Relaxed structures from a DFT study of S at the coincidence interface of Mo(110) with N-terminated WC-type TaN(0001)

They can include metastable forms and reference structures, such as a clean host or a free molecule. Learned potentials proposed many of the starting structures, and made any amorphous part.

A periodic cell (Mo88N56STa42), relaxed in r2SCAN with the first 43 atoms held:
187
Lattice="0 7.7175 0 -13.6428 0 0 0.6107 1.8029 22.695" pbc="T T T"
Ta -2.503 2.002 19.205
Ta -5.38 2.527 19.199
Ta -0.578 4.255 19.222
Ta -3.467 4.739 19.202
Ta -6.343 5.292 19.223
Ta -1.54 6.986 19.209
Ta -4.421 7.488 19.194
Ta -7.311 8.058 19.226
Ta 0.396 9.234 19.241
Ta -8.296 3.112 19.259
Ta -11.268 3.704 19.316
Ta -9.288 5.874 19.284
Ta -12.262 6.477 19.276
Ta -10.272 8.638 19.3
N -6.949 1.996 20.497
N -7.91 4.771 20.52
N -5.987 6.945 20.514
N -8.869 7.511 20.513
N -9.873 2.564 20.58
N -13.005 3.226 20.629
N -2.207 3.646 20.614
N -5.044 4.138 20.58
N -0.305 5.943 20.621
N -3.147 6.373 20.606
N -12.034 8.201 20.637
N -1.248 8.647 20.626
N -4.09 9.1 20.596
N -10.993 5.407 20.696
Mo -2.553 1.939 22.058
Mo -5.4 2.187 22.071
Mo -0.736 4.326 22.074
Mo -3.5 4.634 22.053
Mo -12.505 6.724 22.143
Mo -1.613 6.983 22.061
Mo -4.436 7.294 22.051
Mo 0.211 9.377 22.099
Mo -10.798 1.793 22.237
Mo -8.129 2.03 22.219
Mo -9.119 4.539 22.16
Mo -6.352 4.677 22.176
Mo -9.86 7.12 22.222
Mo -7.203 7.239 22.205
Mo -11.783 4.179 22.285
Mo -2.368 1.384 1.628
Mo -7.852 1.47 1.622
Mo -5.088 1.466 1.61
Mo -6.005 4.045 1.603
Mo -3.269 3.994 1.607
Mo -1.451 6.488 1.639
Mo -6.915 6.619 1.627
Mo -4.18 6.595 1.599
Mo -11.49 3.914 1.745
Mo -0.551 3.891 1.68
Mo -8.781 4.013 1.656
Mo -12.41 6.454 1.732
Mo -9.676 6.564 1.733
Mo -13.314 1.299 1.758
Mo -10.587 1.378 1.762
Mo -4.199 2.715 3.847
Mo -9.648 2.663 3.938
Mo -6.928 2.711 3.873
Mo -1.485 2.698 3.904
Mo -13.309 5.245 3.942
Mo -7.832 5.267 3.888
Mo -5.106 5.291 3.86
Mo -2.387 5.277 3.878
Mo -8.739 7.819 3.929
Mo -0.571 7.827 3.926
Mo -6.017 7.869 3.863
Mo -3.289 7.853 3.863
Mo -12.4 2.668 3.969
Mo -10.564 5.235 3.951
Mo -11.479 7.806 3.969
Mo -6.034 3.918 6.048
Mo -7.826 1.347 6.124
Mo -5.105 1.365 6.066
Mo -2.371 1.419 6.096
Mo -8.751 3.924 6.135
Mo -3.278 3.981 6.094
Mo -9.652 6.497 6.144
Mo -6.919 6.497 6.108
Mo -4.201 6.539 6.079
Mo -1.48 6.566 6.13
Mo -13.305 1.407 6.169
Mo -10.57 1.362 6.164
Mo -11.482 3.947 6.168
Mo -0.572 3.991 6.158
Mo -12.398 6.538 6.174
Mo -5.139 5.075 8.225
Mo -6.92 2.535 8.342
Mo -4.179 2.658 8.271
Mo -7.844 5.102 8.334
Mo -8.76 7.686 8.336
Mo -3.249 7.912 8.349
Mo -9.625 2.553 8.367
Mo -12.356 2.661 8.421
Mo -1.456 2.77 8.402
Mo -10.538 5.151 8.394
Mo -13.266 5.276 8.416
Mo -2.342 5.343 8.363
Mo -6.072 7.75 8.393
Mo -11.439 7.759 8.409
Mo -0.543 7.893 8.411
S -4.484 6.648 9.895
Mo -13.165 1.421 10.643
Mo -2.439 1.841 10.613
Mo -5.369 2.678 10.641
Mo -11.243 3.745 10.646
Mo -0.503 4.084 10.636
Mo -1.392 6.804 10.616
Mo -10.285 1.033 10.654
Mo -8.357 3.287 10.654
Mo -3.371 4.572 10.651
Mo -6.447 5.461 10.674
Mo -9.313 6.026 10.654
Mo -12.232 6.449 10.65
Mo -7.459 8.256 10.65
N -2.124 3.609 12.038
N -1.159 8.572 12.038
N -4.125 1.549 12.052
N -7.08 2.116 12.056
N -9.966 2.653 12.075
N -12.856 3.111 12.072
N -5.128 4.271 12.07
N -8.041 4.88 12.066
N -10.931 5.382 12.072
N -0.17 5.832 12.078
N -3.027 6.332 12.107
N -6.202 7.037 12.126
N -9.026 7.621 12.087
N -11.893 8.107 12.075
Ta -4.443 7.54 13.329
Ta -2.499 1.998 13.438
Ta -5.415 2.595 13.445
Ta -3.452 4.776 13.45
Ta -13.206 1.465 13.476
Ta -8.352 3.175 13.484
Ta -11.26 3.702 13.491
Ta -0.527 4.202 13.471
Ta -6.412 5.377 13.471
Ta -9.331 5.926 13.494
Ta -12.229 6.441 13.488
Ta -1.504 6.946 13.454
Ta -7.39 8.129 13.476
Ta -10.298 8.677 13.495
N -4.116 1.459 14.863
N -7.047 2.048 14.917
N -9.968 2.6 14.943
N -12.875 3.125 14.928
N -2.158 3.662 14.895
N -5.091 4.234 14.899
N -8.024 4.805 14.931
N -10.939 5.346 14.945
N -0.205 5.873 14.918
N -3.137 6.426 14.874
N -6.069 7.002 14.895
N -9.001 7.561 14.94
N -11.908 8.097 14.937
N -1.183 8.627 14.903
Ta -2.489 2.01 16.32
Ta -5.412 2.566 16.322
Ta -0.54 4.226 16.35
Ta -3.463 4.767 16.32
Ta -6.387 5.329 16.341
Ta -1.515 6.978 16.332
Ta -4.437 7.524 16.294
Ta 0.433 1.477 16.363
Ta -8.339 3.134 16.372
Ta -11.262 3.689 16.396
Ta -9.315 5.892 16.386
Ta -12.236 6.442 16.382
Ta -7.363 8.09 16.351
Ta -10.29 8.65 16.392
N -4.104 1.442 17.744
N -3.137 6.413 17.749
N -7.025 2.013 17.77
N -9.963 2.581 17.831
N -12.888 3.147 17.811
N -2.167 3.663 17.763
N -5.075 4.203 17.758
N -8.005 4.776 17.793
N -10.943 5.341 17.842
N -0.22 5.894 17.791
N -6.043 6.965 17.755
N -8.986 7.534 17.807
N -11.917 8.106 17.822
N -1.194 8.638 17.774

A periodic cell (Mo88N56STa42), relaxed in r2SCAN with the first 43 atoms held:
187
Lattice="0 7.7175 0 -13.6428 0 0 0.6107 1.8029 22.695" pbc="T T T"
Ta -2.503 2.002 19.205
Ta -5.38 2.527 19.199
Ta -0.578 4.255 19.222
Ta -3.467 4.739 19.202
Ta -6.343 5.292 19.223
Ta -1.54 6.986 19.209
Ta -4.421 7.488 19.194
Ta -7.311 8.058 19.226
Ta 0.396 9.234 19.241
Ta -8.296 3.112 19.259
Ta -11.268 3.704 19.316
Ta -9.288 5.874 19.284
Ta -12.262 6.477 19.276
Ta -10.272 8.638 19.3
N -6.949 1.996 20.497
N -7.91 4.771 20.52
N -5.987 6.945 20.514
N -8.869 7.511 20.513
N -9.873 2.564 20.58
N -13.005 3.226 20.629
N -2.207 3.646 20.614
N -5.044 4.138 20.58
N -0.305 5.943 20.621
N -3.147 6.373 20.606
N -12.034 8.201 20.637
N -1.248 8.647 20.626
N -4.09 9.1 20.596
N -10.993 5.407 20.696
Mo -2.553 1.939 22.058
Mo -5.4 2.187 22.071
Mo -0.736 4.326 22.074
Mo -3.5 4.634 22.053
Mo -12.505 6.724 22.143
Mo -1.613 6.983 22.061
Mo -4.436 7.294 22.051
Mo 0.211 9.377 22.099
Mo -10.798 1.793 22.237
Mo -8.129 2.03 22.219
Mo -9.119 4.539 22.16
Mo -6.352 4.677 22.176
Mo -9.86 7.12 22.222
Mo -7.203 7.239 22.205
Mo -11.783 4.179 22.285
Mo -2.373 1.402 1.63
Mo -7.854 1.483 1.624
Mo -5.091 1.483 1.607
Mo -3.272 4.009 1.609
Mo -6.009 4.058 1.605
Mo -1.457 6.508 1.64
Mo -6.918 6.633 1.622
Mo -4.183 6.61 1.601
Mo -11.497 3.927 1.747
Mo -0.556 3.908 1.682
Mo -8.783 4.026 1.654
Mo -12.417 6.47 1.734
Mo -9.68 6.577 1.736
Mo -13.32 1.314 1.756
Mo -10.591 1.392 1.757
Mo -9.656 2.693 3.936
Mo -6.93 2.747 3.875
Mo -1.49 2.729 3.91
Mo -4.205 2.755 3.853
Mo -13.315 5.275 3.944
Mo -10.567 5.263 3.947
Mo -7.835 5.295 3.887
Mo -5.109 5.328 3.853
Mo -2.396 5.307 3.885
Mo -8.745 7.855 3.917
Mo -6.022 7.901 3.862
Mo -3.296 7.889 3.87
Mo -0.584 7.859 3.933
Mo -12.407 2.696 3.965
Mo -11.488 7.834 3.968
Mo -7.834 1.396 6.121
Mo -5.113 1.44 6.078
Mo -2.397 1.472 6.115
Mo -8.748 3.967 6.128
Mo -6.021 3.983 6.07
Mo -3.286 4.041 6.089
Mo -9.668 6.54 6.141
Mo -6.943 6.538 6.073
Mo -4.197 6.6 6.087
Mo -1.486 6.612 6.143
Mo -13.317 1.445 6.172
Mo -10.575 1.4 6.154
Mo -11.493 3.985 6.167
Mo -0.583 4.032 6.159
Mo -12.403 6.568 6.168
Mo -9.676 2.602 8.347
Mo -4.174 2.818 8.329
Mo -7.837 5.164 8.339
Mo -5.096 5.289 8.278
Mo -8.758 7.734 8.346
Mo -6.047 7.714 8.258
Mo -3.252 7.979 8.344
Mo -12.363 2.693 8.417
Mo -7.007 2.664 8.378
Mo -1.466 2.827 8.399
Mo -10.537 5.19 8.383
Mo -13.281 5.316 8.422
Mo -2.376 5.412 8.384
Mo -11.454 7.794 8.404
Mo -0.546 7.93 8.412
S -5.458 1.65 9.911
Mo -13.185 1.427 10.644
Mo -2.345 1.797 10.614
Mo -8.432 3.283 10.649
Mo -0.478 4.114 10.635
Mo -3.392 4.571 10.612
Mo -6.328 5.421 10.643
Mo -12.198 6.448 10.644
Mo -1.463 6.775 10.63
Mo -4.313 7.327 10.649
Mo -10.27 1.026 10.657
Mo -11.243 3.741 10.655
Mo -9.316 6.021 10.655
Mo -7.429 8.206 10.678
N -2.12 3.573 12.028
N -3.085 6.33 12.03
N -3.99 1.342 12.105
N -7.171 2.062 12.133
N -9.985 2.632 12.09
N -12.853 3.105 12.074
N -5.097 4.289 12.052
N -8.041 4.854 12.059
N -10.925 5.376 12.078
N -0.173 5.827 12.067
N -6.098 7.01 12.077
N -9.004 7.611 12.074
N -11.89 8.1 12.072
N -1.13 8.552 12.075
Ta -5.412 2.561 13.332
Ta -2.47 1.957 13.448
Ta -3.467 4.73 13.434
Ta -4.42 7.511 13.449
Ta -13.193 1.451 13.482
Ta -8.356 3.151 13.483
Ta -11.262 3.691 13.496
Ta -0.528 4.192 13.468
Ta -6.383 5.336 13.45
Ta -9.317 5.912 13.489
Ta -12.224 6.431 13.487
Ta -1.492 6.929 13.463
Ta -7.378 8.117 13.477
Ta -10.295 8.66 13.498
N -4.107 1.448 14.872
N -7.039 2.029 14.903
N -9.967 2.585 14.947
N -12.873 3.117 14.93
N -2.152 3.645 14.895
N -5.086 4.2 14.865
N -8.016 4.792 14.928
N -10.933 5.338 14.944
N -0.2 5.859 14.917
N -3.127 6.398 14.889
N -6.061 6.977 14.904
N -8.992 7.547 14.938
N -11.903 8.084 14.94
N -1.173 8.607 14.908
Ta -2.485 2 16.324
Ta -5.408 2.553 16.299
Ta -0.536 4.217 16.35
Ta -3.459 4.75 16.316
Ta -6.383 5.313 16.334
Ta -1.51 6.965 16.338
Ta -4.433 7.509 16.317
Ta -7.358 8.078 16.35
Ta 0.438 1.467 16.366
Ta -8.333 3.123 16.368
Ta -11.257 3.68 16.397
Ta -9.309 5.882 16.384
Ta -12.23 6.434 16.382
Ta -10.284 8.641 16.392
N -4.104 1.441 17.745
N -7.02 2.007 17.765
N -9.96 2.575 17.831
N -12.886 3.143 17.811
N -2.164 3.658 17.763
N -5.075 4.192 17.75
N -8.002 4.769 17.791
N -10.94 5.337 17.842
N -0.217 5.889 17.791
N -3.133 6.402 17.752
N -6.044 6.954 17.758
N -8.983 7.527 17.807
N -11.914 8.102 17.823
N -1.191 8.632 17.775

A periodic cell (Mo88N56STa42), relaxed in r2SCAN with the first 43 atoms held:
187
Lattice="0 7.7175 0 -13.6428 0 0 0.6107 1.8029 22.695" pbc="T T T"
Ta -2.503 2.002 19.205
Ta -5.38 2.527 19.199
Ta -0.578 4.255 19.222
Ta -3.467 4.739 19.202
Ta -6.343 5.292 19.223
Ta -1.54 6.986 19.209
Ta -4.421 7.488 19.194
Ta -7.311 8.058 19.226
Ta 0.396 9.234 19.241
Ta -8.296 3.112 19.259
Ta -11.268 3.704 19.316
Ta -9.288 5.874 19.284
Ta -12.262 6.477 19.276
Ta -10.272 8.638 19.3
N -6.949 1.996 20.497
N -7.91 4.771 20.52
N -5.987 6.945 20.514
N -8.869 7.511 20.513
N -9.873 2.564 20.58
N -13.005 3.226 20.629
N -2.207 3.646 20.614
N -5.044 4.138 20.58
N -0.305 5.943 20.621
N -3.147 6.373 20.606
N -12.034 8.201 20.637
N -1.248 8.647 20.626
N -4.09 9.1 20.596
N -10.993 5.407 20.696
Mo -2.553 1.939 22.058
Mo -5.4 2.187 22.071
Mo -0.736 4.326 22.074
Mo -3.5 4.634 22.053
Mo -12.505 6.724 22.143
Mo -1.613 6.983 22.061
Mo -4.436 7.294 22.051
Mo 0.211 9.377 22.099
Mo -10.798 1.793 22.237
Mo -8.129 2.03 22.219
Mo -9.119 4.539 22.16
Mo -6.352 4.677 22.176
Mo -9.86 7.12 22.222
Mo -7.203 7.239 22.205
Mo -11.783 4.179 22.285
Mo -2.377 1.419 1.63
Mo -7.856 1.495 1.62
Mo -5.093 1.497 1.609
Mo -3.274 4.024 1.611
Mo -6.009 4.072 1.601
Mo -1.461 6.523 1.643
Mo -6.92 6.645 1.623
Mo -4.186 6.622 1.601
Mo -11.499 3.939 1.74
Mo -0.56 3.922 1.679
Mo -8.783 4.039 1.655
Mo -12.42 6.483 1.736
Mo -9.681 6.591 1.732
Mo -13.326 1.33 1.756
Mo -10.593 1.406 1.761
Mo -9.659 2.724 3.923
Mo -6.933 2.778 3.874
Mo -4.209 2.786 3.858
Mo -1.496 2.757 3.916
Mo -13.318 5.301 3.939
Mo -10.572 5.29 3.945
Mo -7.834 5.329 3.891
Mo -2.396 5.334 3.888
Mo -5.112 5.364 3.857
Mo -8.745 7.882 3.916
Mo -6.024 7.935 3.854
Mo -3.305 7.918 3.876
Mo -0.587 7.886 3.934
Mo -12.414 2.722 3.965
Mo -11.49 7.861 3.962
Mo -10.586 1.442 6.15
Mo -7.852 1.436 6.098
Mo -5.112 1.495 6.085
Mo -2.395 1.51 6.123
Mo -8.747 4.011 6.131
Mo -6.022 4.049 6.081
Mo -3.303 4.087 6.103
Mo -9.669 6.587 6.126
Mo -6.93 6.6 6.087
Mo -4.199 6.65 6.077
Mo -1.493 6.648 6.139
Mo -13.319 1.473 6.167
Mo -11.492 4.019 6.157
Mo -0.588 4.066 6.162
Mo -12.412 6.605 6.168
Mo -6.943 2.644 8.301
Mo -4.153 2.872 8.317
Mo -7.941 5.283 8.335
Mo -5.09 5.427 8.319
Mo -8.744 7.793 8.349
Mo -6.005 7.916 8.29
Mo -9.669 2.643 8.359
Mo -12.371 2.722 8.415
Mo -1.462 2.862 8.403
Mo -10.587 5.235 8.36
Mo -13.283 5.345 8.418
Mo -2.384 5.465 8.38
Mo -11.448 7.827 8.395
Mo -3.284 8.041 8.353
Mo -0.557 7.966 8.42
S -6.446 4.385 9.932
Mo -13.151 1.43 10.638
Mo -2.429 1.754 10.626
Mo -5.247 2.402 10.65
Mo -0.496 4.119 10.635
Mo -3.298 4.529 10.621
Mo -9.403 6.032 10.648
Mo -1.437 6.808 10.624
Mo -4.348 7.333 10.615
Mo -7.29 8.172 10.649
Mo -10.272 1.033 10.656
Mo -8.421 3.243 10.679
Mo -11.232 3.74 10.66
Mo -12.198 6.444 10.653
N -4.054 1.348 12.025
N -3.086 6.299 12.013
N -7.07 2.037 12.088
N -9.968 2.624 12.082
N -12.851 3.101 12.071
N -2.091 3.561 12.071
N -4.957 4.083 12.108
N -8.14 4.809 12.143
N -10.944 5.361 12.091
N -0.172 5.823 12.069
N -6.072 7.037 12.056
N -8.999 7.595 12.063
N -11.885 8.097 12.079
N -1.136 8.547 12.059
Ta -6.383 5.307 13.339
Ta -3.438 4.693 13.447
Ta -4.437 7.47 13.433
Ta -13.19 1.444 13.48
Ta -2.459 1.943 13.457
Ta -5.391 2.537 13.453
Ta -8.345 3.144 13.484
Ta -11.26 3.678 13.5
Ta -0.515 4.181 13.475
Ta -9.323 5.894 13.49
Ta -12.228 6.424 13.492
Ta -1.494 6.922 13.459
Ta -7.351 8.082 13.457
Ta -10.283 8.65 13.493
N -4.098 1.423 14.887
N -7.032 2.008 14.913
N -9.96 2.575 14.946
N -12.869 3.106 14.934
N -2.143 3.628 14.901
N -5.079 4.192 14.875
N -8.01 4.777 14.914
N -10.933 5.327 14.948
N -0.199 5.854 14.92
N -3.122 6.384 14.889
N -6.056 6.946 14.871
N -8.985 7.538 14.937
N -11.898 8.079 14.939
N -1.169 8.596 14.906
Ta -2.481 1.988 16.33
Ta -5.405 2.54 16.323
Ta -3.456 4.742 16.321
Ta -6.38 5.302 16.311
Ta -1.507 6.957 16.338
Ta -4.43 7.494 16.314
Ta -7.355 8.064 16.343
Ta -13.2 1.461 16.366
Ta -8.329 3.113 16.366
Ta -11.253 3.674 16.398
Ta -0.532 4.209 16.353
Ta -9.304 5.873 16.381
Ta -12.227 6.427 16.384
Ta -10.279 8.634 16.391
N -4.1 1.432 17.749
N -7.021 1.998 17.768
N -9.957 2.57 17.831
N -12.883 3.139 17.811
N -2.162 3.653 17.765
N -5.075 4.192 17.752
N -7.997 4.764 17.786
N -10.938 5.333 17.842
N -0.216 5.886 17.792
N -3.131 6.398 17.753
N -6.044 6.944 17.751
N -8.98 7.522 17.805
N -11.911 8.098 17.823
N -1.189 8.627 17.776

A periodic cell (Mo88N56STa42), relaxed in r2SCAN with the first 43 atoms held:
187
Lattice="0 7.7175 0 -13.6428 0 0 0.6107 1.8029 22.695" pbc="T T T"
Ta -2.503 2.002 19.205
Ta -5.38 2.527 19.199
Ta -0.578 4.255 19.222
Ta -3.467 4.739 19.202
Ta -6.343 5.292 19.223
Ta -1.54 6.986 19.209
Ta -4.421 7.488 19.194
Ta -7.311 8.058 19.226
Ta 0.396 9.234 19.241
Ta -8.296 3.112 19.259
Ta -11.268 3.704 19.316
Ta -9.288 5.874 19.284
Ta -12.262 6.477 19.276
Ta -10.272 8.638 19.3
N -6.949 1.996 20.497
N -7.91 4.771 20.52
N -5.987 6.945 20.514
N -8.869 7.511 20.513
N -9.873 2.564 20.58
N -13.005 3.226 20.629
N -2.207 3.646 20.614
N -5.044 4.138 20.58
N -0.305 5.943 20.621
N -3.147 6.373 20.606
N -12.034 8.201 20.637
N -1.248 8.647 20.626
N -4.09 9.1 20.596
N -10.993 5.407 20.696
Mo -2.553 1.939 22.058
Mo -5.4 2.187 22.071
Mo -0.736 4.326 22.074
Mo -3.5 4.634 22.053
Mo -12.505 6.724 22.143
Mo -1.613 6.983 22.061
Mo -4.436 7.294 22.051
Mo 0.211 9.377 22.099
Mo -10.798 1.793 22.237
Mo -8.129 2.03 22.219
Mo -9.119 4.539 22.16
Mo -6.352 4.677 22.176
Mo -9.86 7.12 22.222
Mo -7.203 7.239 22.205
Mo -11.783 4.179 22.285
Mo -2.365 1.371 1.625
Mo -7.849 1.458 1.625
Mo -5.085 1.453 1.608
Mo -6.002 4.032 1.608
Mo -3.265 3.98 1.604
Mo -1.447 6.471 1.638
Mo -6.914 6.606 1.625
Mo -4.177 6.578 1.601
Mo -11.485 3.9 1.744
Mo -0.546 3.874 1.679
Mo -8.778 4.002 1.653
Mo -12.404 6.44 1.734
Mo -9.672 6.551 1.738
Mo -13.309 1.283 1.756
Mo -10.581 1.364 1.761
Mo -9.645 2.638 3.942
Mo -6.925 2.685 3.873
Mo -4.196 2.68 3.852
Mo -1.479 2.671 3.899
Mo -13.297 5.216 3.935
Mo -7.826 5.233 3.9
Mo -2.38 5.242 3.87
Mo -5.103 5.261 3.862
Mo -8.731 7.79 3.931
Mo -6.016 7.834 3.86
Mo -3.281 7.813 3.856
Mo -0.566 7.797 3.917
Mo -12.395 2.641 3.967
Mo -10.555 5.209 3.951
Mo -11.473 7.78 3.972
Mo -5.122 1.303 6.032
Mo -7.831 1.311 6.127
Mo -2.359 1.359 6.093
Mo -8.734 3.886 6.137
Mo -6.01 3.885 6.086
Mo -3.289 3.925 6.086
Mo -0.567 3.948 6.147
Mo -6.906 6.45 6.116
Mo -4.192 6.466 6.071
Mo -1.455 6.515 6.113
Mo -10.561 1.329 6.164
Mo -13.296 1.368 6.167
Mo -11.478 3.919 6.174
Mo -12.385 6.501 6.173
Mo -9.647 6.462 6.154
Mo -4.227 2.454 8.184
Mo -6.928 2.48 8.333
Mo -7.842 5.061 8.327
Mo -8.72 7.644 8.349
Mo -6.007 7.635 8.349
Mo -3.259 7.758 8.277
Mo -9.626 2.517 8.375
Mo -12.342 2.625 8.417
Mo -1.429 2.706 8.377
Mo -10.521 5.115 8.402
Mo -5.136 5.128 8.396
Mo -13.261 5.241 8.419
Mo -2.33 5.29 8.379
Mo -11.434 7.728 8.413
Mo -0.534 7.844 8.413
S -3.514 3.934 9.889
Mo -10.288 1.04 10.646
Mo -13.185 1.395 10.643
Mo -2.428 1.819 10.647
Mo -0.442 4.098 10.622
Mo -12.213 6.443 10.649
Mo -1.478 6.842 10.616
Mo -4.402 7.632 10.647
Mo -5.464 2.718 10.667
Mo -8.356 3.3 10.651
Mo -11.275 3.749 10.654
Mo -6.479 5.509 10.652
Mo -9.326 6.038 10.652
Mo -7.388 8.26 10.656
N -0.197 5.853 12.047
N -1.163 8.605 12.046
N -4.157 1.526 12.062
N -7.077 2.143 12.057
N -9.972 2.66 12.07
N -12.854 3.114 12.082
N -2.065 3.605 12.114
N -5.233 4.293 12.122
N -8.066 4.89 12.084
N -10.934 5.389 12.076
N -3.151 6.521 12.057
N -6.117 7.09 12.056
N -9.008 7.644 12.071
N -11.896 8.112 12.075
Ta -3.475 4.799 13.333
Ta -1.531 6.982 13.445
Ta -4.447 7.57 13.445
Ta -13.205 1.474 13.479
Ta -2.484 2.04 13.451
Ta -5.445 2.634 13.465
Ta -8.366 3.189 13.487
Ta -11.266 3.712 13.492
Ta -0.538 4.216 13.462
Ta -6.425 5.386 13.472
Ta -9.334 5.943 13.492
Ta -12.242 6.454 13.483
Ta -7.387 8.153 13.477
Ta -10.297 8.689 13.49
N -4.12 1.491 14.896
N -7.055 2.061 14.92
N -9.974 2.607 14.944
N -12.88 3.137 14.928
N -2.168 3.687 14.881
N -5.098 4.257 14.89
N -8.033 4.818 14.933
N -10.944 5.358 14.943
N -0.214 5.891 14.914
N -3.145 6.436 14.866
N -6.077 7.02 14.91
N -9.002 7.575 14.936
N -11.911 8.105 14.934
N -1.189 8.643 14.902
Ta -2.493 2.025 16.324
Ta -5.415 2.581 16.329
Ta -0.544 4.239 16.344
Ta -3.467 4.78 16.297
Ta -6.392 5.34 16.343
Ta -1.518 6.988 16.328
Ta -4.44 7.536 16.318
Ta 0.43 1.486 16.363
Ta -8.345 3.143 16.373
Ta -11.267 3.696 16.396
Ta -9.32 5.9 16.386
Ta -12.241 6.45 16.379
Ta -7.368 8.1 16.355
Ta -10.294 8.658 16.391
N -3.136 6.413 17.747
N -4.104 1.452 17.751
N -7.028 2.019 17.772
N -9.966 2.585 17.832
N -12.89 3.152 17.81
N -2.171 3.673 17.759
N -5.074 4.212 17.755
N -8.008 4.782 17.794
N -10.946 5.346 17.842
N -0.222 5.9 17.789
N -6.048 6.97 17.76
N -8.989 7.539 17.808
N -11.919 8.11 17.822
N -1.196 8.643 17.774
